r²SCAN run on NaCaBiWO6 [Pna21] finished: bulk modulus K = 43 GPa